Computed values

r2SCAN+rVV10 gives a neutral Si atom on P's site in clean GaP (110) facet (in-plane supercell area 1.25 nm²) (remark: this method missed its lab check) a surface segregation energy from the 6th atomic layer, negative if favorable of -0.41 eV, a ΔE_seg(L6→L2), negative for favourable segregation of -0.16 eV, a segregation energy from the sixth atomic layer to the third atomic layer, negative if favourable of -0.08 eV and a ΔE_seg (L6 → L4), <0 favourable of -0.06 eV.
HSE06-D3(BJ)//r2SCAN+rVV10 gives a neutral N atom on Sb's site in clean AlSb (110) facet (in-plane supercell area 1.61 nm²) (remark: r2SCAN+rVV10 missed its lab check) a surface segregation energy from the 6th atomic layer, negative if favorable of -1.07 eV, a ΔE_seg(L6→L2), negative for favourable segregation of -0.69 eV, a segregation energy from the sixth atomic layer to the third atomic layer, negative if favourable of 0.00 eV and a ΔE_seg (L6 → L4), <0 favourable of -0.10 eV.
r2SCAN+rVV10 predicts that a neutral Si atom on In's site in clean InP (110) facet (in-plane supercell area 1.47 nm²) (remark: this method missed its lab check; may include the trapping of the dopant's carrier) has a surface segregation energy from the 6th atomic layer, negative if favorable of -0.83 eV, a ΔE_seg(L6→L2), negative for favourable segregation of -0.70 eV, a segregation energy from the sixth atomic layer to the third atomic layer, negative if favourable of -0.46 eV and a ΔE_seg (L6 → L4), <0 favourable of -0.19 eV.
RPBE//r2SCAN+rVV10 predicts that a neutral Se atom on As's site in clean InAs(110) (1.57 nm² cell) (remark: r2SCAN+rVV10 missed its lab check; may include the trapping of the dopant's carrier) has a surface segregation energy from the 6th atomic layer, negative if favorable of -0.36 eV, a ΔE_seg(L6→L2), negative for favourable segregation of -0.05 eV, a segregation energy from the sixth atomic layer to the third atomic layer, negative if favourable of 0.06 eV and a ΔE_seg (L6 → L4), <0 favourable of 0.00 eV.
r2SCAN+rVV10 gives a neutral Si atom on Sb's site in clean AlSb (110) facet (in-plane supercell area 1.61 nm²) (remark: this method missed its lab check) a surface segregation energy from the 6th atomic layer, negative if favorable of 0.04 eV, a ΔE_seg(L6→L2), negative for favourable segregation of -0.06 eV, a segregation energy from the sixth atomic layer to the third atomic layer, negative if favourable of 0.04 eV and a ΔE_seg (L6 → L4), <0 favourable of -0.02 eV.